First-principles data

## (0001) intermetallic VMo4 surface (R-3m), t_film = 17.9 Å
HSE06 results
N(E) within ~0.2 eV of EF: 0.539 states/eV per atom

## lanthanum tantalum nitride La3Ta2N6, (101) slab, approx. thickness 12 Å, Cr instead of the outermost Ta
GGA-PBEsol results
N(E) within ~0.2 eV of EF: 0.215 states/eV per atom
spin polarization near the Fermi level: 58.01 %
maximum spin magnetic moment on a single atom: 1.499 Bohr magnetons